Simulation summary

At the DFT (LDA) level, I in P2/c (under biaxial strain of -2% in the (001) plane) shows a strain-induced change in total energy of 1.293 meV/atom and an average in-plane stress (σxx + σyy)/2 (tensile > 0) of -0.268 GPa.
According to DFT-r2SCAN, Ruddlesden–Popper Sr3Ti2O7 in I4/mmm (applied [100]–[001] shear of +1.5%) has an average nearest-neighbor distance of 2.107 Å, a shortest O–X distance (X in the first shell) of 1.943 Å and a longest O–X distance (X = first-shell neighbor) of 1.985 Å.
According to DFT-r2SCAN, CaSnS2 in P4/mmm (under biaxial strain of +3% in the (001) plane) has an a of 4.195 Å, a cell length c of 5.705 Å, a crystallographic density Dx of 3.687 g/cm^3, an average nearest-neighbor distance of 2.852 Å, a shortest S–X distance (X in the first shell) of 2.852 Å and a longest S–X distance (X = first-shell neighbor) of 2.966 Å.
At the PET-OMat-S (machine-learned potential) level, Sc2NiZn in Fm-3m shows a cell volume per atom of 17 Å³/atom.
According to DFT-r2SCAN, Zr2SiSb3 in P-4m2 has a cell volume per atom of 22 Å³/atom.
At the DFT (LDA) level, Ga2Al4PNAs4 in Cm (remark: doubtful: it includes the strain energy of another functional's geometry) shows an energy of mixing ΔE_mix (reference states: GaAl2NAs2 and GaAl2PAs2, both in space group Imm2) of 19.93 meV/atom.
According to RS-DDH, CaTiO3 in R-3 has a calculated band-gap energy of 6.0 eV. Measurements on CaTiO3 (perovskite, Pnma) find a band gap of 3.56 eV.
According to rVV10, LaIBr2 in Cmc2_1 (under uniaxial strain of +2% in the [100] direction) has a lowest zone-center optical phonon frequency (negative if imaginary) of 47.63 cm⁻¹.